Computed values

HSE06 run on ordered Hf0.5Zr0.5O2 in Pc, La_Zr–F_O center, ordered alloy, ground-state structure in each charge state (remark: not checked against measurements) finished: formation energy relative to the unstrained crystal at -1.5% hydrostatic volume strain, defect charge 0 = 273 meV, formation energy relative to the unstrained crystal at +1.5% hydrostatic volume strain, defect charge 0 = -266 meV, formation energy at -2% (001) biaxial strain relative to the unstrained crystal, q = 0 = 493 meV, formation energy at +2% (001) biaxial strain relative to the unstrained crystal, q = 0 = -465 meV, ΔEf (q = 0) at -1% strain under uniaxial stress along [100] = 74 meV, ΔEf (q = 0) at +1% strain under uniaxial stress along [100] = -72 meV
HSE06 run on o-HfO2 in Pca21, Sr_Hf–Sr_Hf center, ground-state configuration in each charge state (remark: not checked against measurements) finished: E_f(strained) − E_f(unstrained) for q = -2 at EF = E_VBM, hydrostatic ΔV/V0 = -1.5% = 623 meV, E_f(strained) − E_f(unstrained) for q = -2 at EF = E_VBM, hydrostatic ΔV/V0 = +1.5% = -598 meV, change in defect formation energy at -2% biaxial strain in the (001) plane for charge state -2, with the Fermi level at the VBM = 940 meV, change in defect formation energy at +2% biaxial strain in the (001) plane for charge state -2, with the Fermi level at the VBM = -966 meV, formation energy change ΔE_form at the VBM for defect charge -2 (uniaxial stress ∥ [100], -1% strain) = 69 meV, formation energy change ΔE_form at the VBM for defect charge -2 (uniaxial stress ∥ [100], +1% strain) = -74 meV
HSE06 run on diamond cubic Si in Fd-3m, Te on Si's site next to Te on Si's site, in its lowest form at each charge finished: formation energy relative to the unstrained crystal at -1.5% hydrostatic volume strain, defect charge 0 = 203 meV, formation energy relative to the unstrained crystal at +1.5% hydrostatic volume strain, defect charge 0 = -201 meV, strain-induced change in formation energy of the defect in charge state 0, most favourable orientation, (001) biaxial strain of -2% = 224 meV, ΔE_form (-1% strain, uniaxial stress ∥ [110], q = 0, most stable orientation) = 55 meV, ΔE_form (+1% strain, uniaxial stress ∥ [110], q = 0, most stable orientation) = -94 meV
HSE06 run on low quartz (SiO2), Hf_Si–B_Si center, ground-state configuration in each charge state (remark: the supercell may bias an open shell's anisotropy; not checked against measurements) finished: formation energy relative to the unstrained crystal at -1.5% hydrostatic volume strain, defect charge 0 = 23 meV, formation energy relative to the unstrained crystal at +1.5% hydrostatic volume strain, defect charge 0 = -22 meV, formation energy at -2% (001) biaxial strain relative to the unstrained crystal, q = 0 = 32 meV, ΔE_form (-1% strain, uniaxial stress ∥ [100], q = 0, most stable orientation) = -48 meV, ΔE_form (+1% strain, uniaxial stress ∥ [100], q = 0, most stable orientation) = -46 meV